Computed values

Ta2YO5N (space group Pna21, #33) was studied in HSEsol, where its formation energy equals -2.99 eV per atom.
Within r2SCAN+rVV10, NiPSe3 (space group C2/m, #12) is found to have a bulk modulus of 36 GPa.